DFT results

* C₁₈H₁₀O₂ in P2₁/c, #14: r2SCAN+D4 ΔEf -0.12 eV per atom
* V₃Mn₃Sb₂ in R32, #155: RPA@r2SCAN ΔEf -0.12 eV per atom
* Mo₆SnSi in P4/mmm, #123: r2SCAN ΔEf 0.12 eV per atom
* CdAuSn in F4̄3m, #216: SevenNet-0 (machine-learned potential) ΔEf -0.22 eV per atom
* Cd₅HgSTe₅ in Pmm2, #25: r2SCAN ΔEf -0.52 eV per atom
* CuAl₂S₃I in Cm, #8: r2SCAN ΔEf -1.00 eV per atom
* thortveitite-type Sc₂Ge₂O₇ in C2/m, #12: r2SCAN ΔEf -2.79 eV per atom
* Hg2Al3 in P-3m1: RPA@r2SCAN ΔEf 0.22 eV per atom
* FeRh₂Te₄ in P1̄, #2: LDA (remark: doubtful: it includes the strain energy of another functional's geometry) ΔEf -0.19 eV per atom
* Ba3S in Cmme: PBEsol ΔEf -0.87 eV per atom
* Cu₄Pb₂SeSTe₄ in Cm, #8: HSE06 ΔEf -0.21 eV per atom
* Mg2Hg2STe3 in P3m1: r2SCAN ΔEf -0.64 eV per atom
* Zr₅Ni₄Al in P4/m, #83: optPBE-vdW (remark: doubtful: it includes the strain energy of another functional's geometry) ΔEf -0.49 eV per atom
* Pd2S in P63/mmc: PBEsol ΔEf -0.20 eV per atom
* Rb₃SbBr₆ in Fm3̄m, #225: LDA (remark: doubtful: it includes the strain energy of another functional's geometry) ΔEf -1.47 eV per atom
* MoNi₃ in R3̄m, #166: PBEsol ΔEf 0.13 eV per atom
* SmNiSi in I4₁md, #109: MACE-MPA-0 (machine-learned potential) ΔEf -0.75 eV per atom
* VFe₂Pd₆ in Fmmm, #69: PET-OMat-S (machine-learned potential) ΔEf -0.19 eV per atom
* GeH3F in P21/c: rVV10 ΔEf -0.56 eV per atom
* BaPdAgGa in R3m, #160: LDA (remark: doubtful: it includes the strain energy of another functional's geometry) ΔEf -0.45 eV per atom
* WAs in Cmcm, #63: r2SCAN ΔEf 0.18 eV per atom
* In₆AlP₃As₄ in R3m, #160: PBEsol ΔEf -0.08 eV per atom
* SrZn₄Ge₃ in P4/mmm, #123: r2SCAN+D3(BJ) ΔEf -0.25 eV per atom
* LiH₂OCl in Pmma, #51: TM ΔEf -1.39 eV per atom [observed: LiH2OCl (phase not stated): formation enthalpy = -170.31 kcal/mol, or -1.4771 eV/atom (298 K)]
* VW2S6 in Cm: vdW-DF2 (remark: doubtful: it includes the strain energy of another functional's geometry) ΔEf -0.82 eV per atom
* Ca₂TeSeS₂ in Pmm2, #25: rev-vdW-DF2 ΔEf -1.39 eV per atom
* SrNiSeO₆ in P312, #149: HSE06 ΔEf -1.33 eV per atom
* HfTaMoS6 in R3: LDA (remark: doubtful) ΔEf -1.20 eV per atom
* LaPtAs in I41md: LDA (remark: doubtful: it includes the strain energy of another functional's geometry) ΔEf -1.26 eV per atom
* NbMoSe₄ in Pmmn, #59: rVV10 ΔEf -0.69 eV per atom
* Hf₅Co₄Ge in P4/mmm, #123: LDA (remark: doubtful: it includes the strain energy of another functional's geometry) ΔEf -0.44 eV per atom
* LiS in F4̄3m, #216: BEEF-vdW ΔEf -0.44 eV per atom